First-principles data

Ag2Zn3Al3 [R32] by DFT-PBEsol -> volume 15.6 Å³ per atom
LaCu2InO4 [P-3m1], +3% biaxial strain in the (0001) plane by DFT-r2SCAN -> volume 16.6 Å³ per atom
tetragonal Na2CuAsS4 [I-42m] by MACE-MPA-0 (machine-learned potential) -> volume 23.8 Å³ per atom
InAl4SbAs4 [R3m], +0.5% biaxial strain in the (11-20) plane by PET-OMAD-S (machine-learned potential) -> volume 25.3 Å³ per atom